First-principles data

compound, symmetry, system, theory, density of states within about 0.4 eV of the Fermi level [states/eV per atom]
tetragonal V5Mo3, P4/mmm, "niobium substituting for molybdenum (Nb_Mo) (site 2 of 2), 1 in 12", PBEsol, 1.126
tetragonal Ba2In3Ga4Sn, P-4m2, -, SG4, 0.350